DFT results

the gas-phase dissociative ionization e⁻ + SnH3(CF3) → SnH2(CF3) + H⁺ + 2 e⁻ by CCSD(T)//ωB97X-D3(BJ) (remark: not checked against measurements) => thermochemical onset at 0 K 16.84 eV
fragmentation of gaseous SiF3(OSiH3) into SiF3 and SiH3O⁻ upon electron capture by r2SCAN-D4//ωB97X-D3(BJ) (remark: not checked against measurements) => thermochemical onset at 0 K 2.77 eV
SOF2⁻ formation by electron attachment to gas-phase SO2F2 with loss of a neutral oxygen atom by CCSD(T)//ωB97X-D3(BJ) (remark: not checked against measurements) => thermochemical onset at 0 K 3.12 eV
gas-phase dissociative electron attachment e⁻ + SiH3(nPr) → SiH3 + nPr⁻ by r2SCAN-D4//ωB97X-D3(BJ) (remark: not checked against measurements) => thermochemical onset at 0 K 3.47 eV
gas-phase dissociative electron attachment e⁻ + SnCl2(NCMe) → SnCl(NCMe) + Cl⁻, NCMe: acetonitrile by B2GP-PLYP-D3(BJ)//ωB97X-D3(BJ) (remark: not checked against measurements) => thermochemical onset at 0 K 0.54 eV
gas-phase electron-impact dissociative ionization GaHCl2 + e⁻ → H⁺ + GaCl2 + 2e⁻ by CCSD(T)//ωB97X-D3(BJ) (remark: not checked against measurements) => thermochemical onset at 0 K 16.93 eV
the gas-phase ion-pair formation e⁻ + Zn(GeH3)Cl → ZnCl⁻ + GeH3⁺ + e⁻ by B2GP-PLYP-D3(BJ)//ωB97X-D3(BJ) (remark: not checked against measurements) => thermochemical onset at 0 K 8.78 eV
gas-phase dissociative electron attachment e⁻ + SiMe3(CH2Ph) → SiMe2(CH2Ph) + CH3⁻ by ωB97M-V//ωB97X-D3(BJ) (remark: not checked against measurements) => thermochemical onset at 0 K 3.97 eV
gas-phase dissociative electron attachment e⁻ + isoprene → CH3C(CH2)CHCH⁻ + H, parent molecule: 2-methyl-1,3-butadiene by PBE0-D3(BJ)//ωB97X-D3(BJ) (remark: not checked against measurements) => thermochemical onset at 0 K 3.63 eV
reaction RuO2(g) + e⁻ → RuO⁺(g) + O(g) + 2e⁻ by PBE0-D3(BJ)//ωB97X-D3(BJ) (remark: not checked against measurements; a ground state's spin is unsure) => thermochemical onset at 0 K 13.77 eV
the gas-phase dissociative ionization e⁻ + Hf(NHMe)4 → Hf(NHMe)3⁺ + NHMe + 2 e⁻ by PBE0-D3(BJ)//ωB97X-D3(BJ) (remark: not checked against measurements) => thermochemical onset at 0 K 9.54 eV
gas-phase electron-impact dissociative ionization TiCl3(OH) + e⁻ → Cl⁺ + TiCl2(OH) + 2e⁻ by PBE0-D3(BJ)//ωB97X-D3(BJ) (remark: not checked against measurements) => thermochemical onset at 0 K 16.85 eV